SCAN+rVV10 gives monoclinic Rh₃Sn₄ (C2/m, #12) (remark: doubtful: it includes the strain energy of another functional's geometry) an enthalpy of formation of -0.43 eV per atom. rMS-RPBEl predicts that monoclinic Mo₄Pd₅Pt₃ (C2, #5) (remark: doubtful: it includes the strain energy of another functional's geometry) has an enthalpy of formation of -0.26 eV per atom. WC gives monoclinic MgCu₅ (C2/m, #12) (remark: doubtful: it includes the strain energy of another functional's geometry) an enthalpy of formation of -0.01 eV per atom. In experiments on YF3 (orthorhombic, Pnma), the formation enthalpy is -1718 kJ/mol. HSE06 predicts that trigonal yttrium fluoride (P-3c1, #165) has an enthalpy of formation of -4.30 eV per atom. HSE06 predicts that rhombohedral Ti₄CuAl₃ (R3m, #160) (remark: doubtful: it includes the strain energy of another functional's geometry) has an enthalpy of formation of -0.13 eV per atom. rev-vdW-DF2 predicts that tetragonal V₄Ru₄Ir₅ (I4/m, #87) (remark: doubtful: it includes the strain energy of another functional's geometry) has an enthalpy of formation of -0.31 eV per atom. PBEsol+D3 predicts that Bi3Sb5O4S8 (Imm2) (remark: doubtful: it includes the strain energy of another functional's geometry) has an enthalpy of formation of -0.74 eV per atom. r²SCAN+SOC gives orthorhombic Ti₂PdSiGe (Pmc2₁, #26) an enthalpy of formation of -0.72 eV per atom. r²SCAN-L gives monoclinic Sc₄Ag₂ZnCd (C2/m, #12) (remark: doubtful: it includes the strain energy of another functional's geometry) an enthalpy of formation of -0.26 eV per atom. r²SCAN+rVV10 gives monoclinic Ca₂MgTl₄Al₂ (C2/m, #12) an enthalpy of formation of -0.19 eV per atom. mBEEF predicts that Ca2Au3Bi (P6/mmm) (remark: doubtful: it includes the strain energy of another functional's geometry) has an enthalpy of formation of -0.77 eV per atom. r²SCAN predicts that orthorhombic V₂GaSi₃ (Fdd2, #43) has an enthalpy of formation of -0.12 eV per atom. PET-OMat-S (machine-learned potential) predicts that Ba3SrCa2 (P4/mmm) has an enthalpy of formation of 0.02 eV per atom. PET-MAD-S 1.6 (machine-learned potential) gives a sheet of Sn4Ge4Se5Te3 (Pm) (1 layer) (remark: doubtful: it includes the strain energy of another functional's geometry) an enthalpy of formation of -0.19 eV per atom. MACE-MPA-0 (machine-learned potential) gives tetragonal Sc₅PtNi₄ (P4/mmm, #123) an enthalpy of formation of -0.65 eV per atom. r²SCAN predicts that orthorhombic NbCo (Pnma, #62) has an enthalpy of formation of -0.07 eV per atom. MACE-MPA-0 (machine-learned potential) predicts that monoclinic HfZrRuSi₂ (C2/m, #12) has an enthalpy of formation of -0.92 eV per atom. AM05 gives orthorhombic Mg₃PdAu₅Zn₃ (Imm2, #44) (remark: doubtful: it includes the strain energy of another functional's geometry) an enthalpy of formation of -0.45 eV per atom. r²SCAN gives monoclinic BaCuBSe₃ (C2/m, #12) an enthalpy of formation of -0.89 eV per atom. SevenNet-l3i5 (machine-learned potential) predicts that triclinic LiBaBiI₅Cl (P1, #1) has an enthalpy of formation of -1.27 eV per atom. PBEsol gives orthorhombic V₂Al₂B (Amm2, #38) an enthalpy of formation of -0.08 eV per atom. vdW-DF gives SrAu6Si (R-3m) (remark: doubtful: it includes the strain energy of another functional's geometry) an enthalpy of formation of -0.22 eV per atom. HSE06 predicts that orthorhombic Cd₂HgTe₃ (Pmn2₁, #31) has an enthalpy of formation of -0.49 eV per atom. r²SCAN predicts that tetragonal Fe₂CoPt (I-4m2, #119) has an enthalpy of formation of -0.16 eV per atom.